Calculated properties

SCAN predicts that CuSi (P6₃/mmc) (remark: doubtful: it includes the strain energy of another functional's geometry) has a relative energy E_rel (reference: Immm structure) of 360.1 meV atom⁻¹.
DFT-HSE06 gives TiTa₂Mo (F4̄3m) (remark: doubtful: it includes the strain energy of another functional's geometry) a relative energy E_rel (reference: Immm structure) of 103.9 meV atom⁻¹.
WC predicts that AuIF6 (Fm-3m) (remark: doubtful: it includes the strain energy of another functional's geometry) has a relative energy E_rel (reference: Immm structure) of 0.010 meV atom⁻¹.
rVV10 gives Sr₂Pd₂Ag (C2/c) (remark: doubtful: it includes the strain energy of another functional's geometry) a relative energy E_rel (reference: Immm structure) of 8.49 meV atom⁻¹.
PET-OMat-S (machine-learned potential) predicts that Au₃Ga (Pnma) has a relative energy E_rel (reference: Immm structure) of -10.91 meV atom⁻¹.
RPA@r²SCAN predicts that Ti₃Mo (I4/mmm) has a relative energy E_rel (reference: Immm structure) of 106.2 meV atom⁻¹.
DFT-HSE06 gives AuLi₂ (I4₁/amd) (remark: doubtful: it includes the strain energy of another functional's geometry) a relative energy E_rel (reference: Immm structure) of 28.77 meV atom⁻¹.
SevenNet-0 (machine-learned potential) predicts that Pb₂SnS₃ (Pmmn) has a relative energy E_rel (reference: Immm structure) of -8.55 meV atom⁻¹.
DFT (LDA) gives K₂PdS₂ (Pbam) a relative energy E_rel (reference: Immm structure) of 27.78 meV atom⁻¹.
RPA@r²SCAN predicts that AlNb2Mo (P4/mmm) has a relative energy E_rel (reference: Immm structure) of -28.43 meV atom⁻¹.
DFT-HSE06 gives Ti₃Ru (P4/mmm) (remark: doubtful: it includes the strain energy of another functional's geometry) a relative energy E_rel (reference: Immm structure) of 47.24 meV atom⁻¹.